Simulation summary

[r2SCAN meta-GGA] cubic FeSeS in P2₁3, no. 198: energy above hull (E_hull) = 52 meV atom⁻¹, E_coh = 3.75 eV atom⁻¹, theoretical density = 6.35 g/cm^3